Compound & System & Functional & Remark & Shift of the vacuum level from the unmodified surface (against the potential deep in the slab) [eV] \\
\hline
restructured β-Ga2O3(010) surface, fluorinated with terminal and bridge-bonded F, onto which 4.4 HF per nm² have been adsorbed & in-plane supercell area: 1.37 nm2 & rev-vdW-DF2//r2SCAN+rVV10 & a rebuilt layer, which a real surface needn't reach & -1.27 \\
initially bare bixbyite In2O3(111) surface at an adsorbed HBr coverage of 0.6 nm⁻² & in-plane supercell area: 1.78 nm2 & HSE06//r2SCAN+rVV10 & - & -0.01 \\